Task: estimate the HSE06 hybrid DFT result for Ag₂Ga₂STe₃ in C2 (at 1.5 GPa) (remark: without LO-TO splitting).
Answer: highest-frequency Γ mode without LO–TO splitting 332 1/cm

Q: What does DD-r2SCANH give for kesterite CZTS?
A: The theoretical energy gap is 1.18 eV.

Q: What does DFT-LDA give for La2Bi2O4SeS in Pm?
A: The volume is 19.7 A^3/atom.

Task: estimate the vdW-DF3-opt2 result for K₂Na₂Te₄Ti in C222 (-1% biaxial strain in the (100) plane).
Answer: theoretical energy gap 1.25 eV

Q: What does r2SCAN meta-GGA give for Ir₇PdSi₄ in I-42m?
A: The ΔH_f is -0.56 eV per atom.

Task: estimate the HSE06+BSE result for InPS4 in I-4 (+1.5% uniaxial strain along [001], other dimensions held).
Answer: exciton binding energy (lowest direct state) 0.402 eV and real part of the complex refractive index at 589 nm with excitonic effects 2.567
Measurements on unstrained InPS4 (I-4) find a refractive index of 2.3784 (at 577 nm, in the basal plane).

Task: estimate the r2SCAN meta-GGA result for Ge₂S₃Se₃Sn in P3m1 (remark: doubtful: it includes the strain energy of another functional's geometry).
Answer: ΔH_f -0.28 eV per atom

Q: What does DFT (PBEsol) give for PRhRu in F-43m?
A: The ΔH_f is -0.57 eV per atom.